{"formula": "zinc-blende SiC", "case": "W(C), defect charge +4, off-center W resembling an interstitial next to a vacancy, scattering by free carriers excluded, 1e20 defects per cm³", "xc": "PBEsol (partly with r2SCAN force constants) + T-matrix and Boltzmann transport", "remark": "the same calculation in r2SCAN missed its lab check on dopants that give free carriers; the defect's scattering is probably a little low; may not be converged in the phonon mesh", "lattice thermal conductivity at 300 K (with only the defect's force-constant change) [W/(m K)]": 139}
{"formula": "wurtzite GaN", "case": "Sb(Ga), charge state +2, free-carrier scattering neglected, defect concentration 1 × 10²⁰ cm⁻³, directionally averaged", "xc": "HSE06 (partly with r2SCAN force constants) + T-matrix and Boltzmann transport", "remark": "the same calculation in r2SCAN missed its lab check on dopants that give free carriers", "lattice thermal conductivity at 300 K (with only the defect's mass change) [W/(m K)]": 164}
{"formula": "diamond (C)", "case": "Re(C), charge state -1, free-carrier scattering neglected", "xc": "r2SCAN + T-matrix and Boltzmann transport", "remark": "this method missed its lab check on dopants that give free carriers", "lattice thermal conductivity at 300 K (1e17 defects/cm³) [W/(m K)]": 2310, "lattice thermal conductivity at 300 K (1e18 defects/cm³) [W/(m K)]": 2130, "lattice thermal conductivity at 300 K (1e19 defects/cm³) [W/(m K)]": 1410, "lattice thermal conductivity at 300 K (1e20 defects/cm³) [W/(m K)]": 430}
{"formula": "ZnInGaO4", "sg": "R3m", "case": "Er(Zn), ordered structure, +1 charge state, defect concentration 1×10²⁰ cm⁻³, electron-phonon scattering neglected", "xc": "HSE06 (partly with r2SCAN force constants) + T-matrix and Boltzmann transport", "remark": "the same calculation in r2SCAN missed its lab check on dopants that give free carriers; the defect's scattering is probably a little low; the real, disordered material conducts heat much less well", "lattice thermal conductivity at 300 K (perpendicular to c) [W/(m K)]": 20.4, "lattice thermal conductivity at 300 K (along c) [W/(m K)]": 15.4}
{"formula": "bixbyite In2O3", "sg": "Ia-3", "case": "interstitial Zn, charge +2, no free-carrier scattering, 1e20 defects/cm³", "xc": "r2SCAN + T-matrix and Boltzmann transport", "remark": "this method missed its lab check on dopants that give free carriers; the defect's scattering is probably a little low", "lattice thermal conductivity at 300 K (with only the defect's force-constant change, as if it had no mass) [W/(m K)]": 9.47}
{"formula": "wurtzite AlN", "sg": "P63mc", "case": "Si(N), charge state -1, free-carrier scattering neglected, defect concentration 1 × 10²⁰ cm⁻³, directionally averaged", "xc": "HSE06 (partly with r2SCAN force constants) + T-matrix and Boltzmann transport", "remark": "the same calculation in r2SCAN missed its lab check on dopants that give free carriers; the defect's scattering is probably a little low; the change in the bonds probably reaches beyond the atoms calculated", "lattice thermal conductivity at 300 K (with only the defect's force-constant change) [W/(m K)]": 152}
{"formula": "zinc-blende InAs", "sg": "F-43m", "case": "Te(As), N_defect = 1e20 cm^-3, charge state +1, free-carrier scattering omitted", "xc": "HSE06 (partly with r2SCAN force constants) + T-matrix and Boltzmann transport", "remark": "the same calculation in r2SCAN missed its lab check on dopants that give free carriers", "lattice thermal conductivity at 300 K (with only the defect's mass change) [W/(m K)]": 24.0}
{"formula": "α-Al2O3", "case": "Rh(Al), with 1 × 10²⁰ cm⁻³ of charge-neutral defects", "xc": "HSE06 (partly with r2SCAN force constants) + T-matrix and Boltzmann transport", "remark": "the same calculation in r2SCAN missed its lab check", "lattice thermal conductivity at 300 K (perpendicular to c) [W/(m K)]": 30.0, "lattice thermal conductivity at 300 K (along c) [W/(m K)]": 31.0}
{"formula": "wurtzite ZnO", "sg": "P63mc", "case": "Hf on Zn's site, charge +2, no free-carrier scattering, 1e20 defects/cm³, averaged over directions", "xc": "HSE06 (partly with r2SCAN force constants) + T-matrix and Boltzmann transport", "remark": "the same calculation in r2SCAN missed its lab check on dopants that give free carriers; the defect's scattering is probably a little low; the change in the bonds probably reaches beyond the atoms calculated", "lattice thermal conductivity at 300 K (with only the defect's force-constant change) [W/(m K)]": 35.7}
{"formula": "zinc-blende AlSb", "case": "C(Sb), charge state -1, free-carrier scattering neglected", "xc": "r2SCAN + T-matrix and Boltzmann transport", "remark": "this method missed its lab check on dopants that give free carriers; the defect's scattering is probably a little low", "lattice thermal conductivity at 300 K (1e17 defects/cm³) [W/(m K)]": 62.5, "lattice thermal conductivity at 300 K (1e18 defects/cm³) [W/(m K)]": 60.1, "lattice thermal conductivity at 300 K (1e19 defects/cm³) [W/(m K)]": 47.3, "lattice thermal conductivity at 300 K (1e20 defects/cm³) [W/(m K)]": 24.5, "lattice thermal conductivity at 300 K (1e21 defects/cm³) [W/(m K)]": 9.23}
{"formula": "β-Ga2O3", "case": "Cu(i), charge state +1, free-carrier scattering neglected, defect concentration 1 × 10²⁰ cm⁻³, directionally averaged", "xc": "r2SCAN + T-matrix and Boltzmann transport", "remark": "this method missed its lab check on dopants that give free carriers; the defect's scattering is probably a little low", "lattice thermal conductivity at 300 K (with only the defect's force-constant change, as if it had no mass) [W/(m K)]": 16.3}
{"formula": "diamond cubic Si", "case": "Pt(Si), with 1 × 10²⁰ cm⁻³ of charge-neutral defects", "xc": "r2SCAN + T-matrix and Boltzmann transport", "remark": "this method missed its lab check; rough, as its electronic state depends on the k-points; rough, as an atom is too loosely held to be harmonic", "lattice thermal conductivity at 300 K (free paths limited by boundaries to 20 nm) [W/(m K)]": 11.7, "lattice thermal conductivity at 300 K (free paths limited by boundaries to 100 nm) [W/(m K)]": 19.5, "lattice thermal conductivity at 300 K (free paths limited by boundaries to 1000 nm) [W/(m K)]": 24.1}